DFT results

CaAu2Ga4 in Pnma | r2SCAN | shortest Au–Ga bond length: 2.62 Å | shortest Ca–Ga bond length: 3.06 Å
rhombohedral Tl<sub>4</sub>PbBr<sub>6</sub> in R-3c | r²SCAN+rVV10 | shortest Pb–Br bond length: 2.99 Å | shortest Tl–Br bond length: 3.29 Å
hexagonal Zr<sub>9</sub>W<sub>4</sub>Ni in P6<sub>3</sub>/mmc | r2SCAN | shortest Zr–Ni bond length: 2.61 Å | d<sub>NN</sub>(W–W): 2.70 Å | shortest Zr–W bond length: 2.95 Å
orthorhombic NiPdSe in Pnma | r2SCAN | shortest Ni–Se bond length: 2.33 Å | shortest Pd–Se bond length: 2.56 Å
CeEuO2Br2 in P4mm | r²SCAN+rVV10 | shortest Ce–O bond length: 2.26 Å | shortest Eu–O bond length: 2.39 Å | shortest Eu–Br bond length: 3.16 Å | shortest Ce–Br bond length: 3.26 Å
orthorhombic BaSrCuSi<sub>3</sub> in Fmmm | r2SCAN | shortest Cu–Si bond length: 2.33 Å | shortest Sr–Si bond length: 3.38 Å | shortest Ba–Si bond length: 3.40 Å
triclinic Ag<sub>3</sub>Zn<sub>2</sub>Al<sub>3</sub> in P-1 | r2SCAN | shortest Ag–Al bond length: 2.72 Å | d<sub>NN</sub>(Zn–Zn): 2.72 Å
triclinic C<sub>7</sub>H<sub>8</sub>Br<sub>2</sub> in P-1 | r²SCAN+rVV10 | shortest C–H bond length: 1.08 Å | d<sub>NN</sub>(C–C): 1.39 Å | d<sub>NN</sub>(Br–Br): 2.36 Å
cubic Sr<sub>4</sub>Ru<sub>6</sub>O<sub>18</sub>F in I23 | r2SCAN | shortest Ru–O bond length: 1.93 Å | shortest Sr–F bond length: 2.60 Å
Y2GaAl3 in Pmm2 | r2SCAN | shortest Ga–Al bond length: 2.55 Å | d<sub>NN</sub>(Al–Al): 2.58 Å | shortest Y–Al bond length: 3.13 Å | shortest Y–Ga bond length: 3.14 Å
tetragonal Zr<sub>2</sub>CuZn in P4/mmm | r2SCAN | shortest Zr–Cu bond length: 2.85 Å | shortest Zr–Zn bond length: 2.85 Å
NiGa2CrO6 in C2/c | r²SCAN+U | shortest Ga–O bond length: 1.83 Å | shortest Cr–O bond length: 1.86 Å | shortest Ni–O bond length: 2.02 Å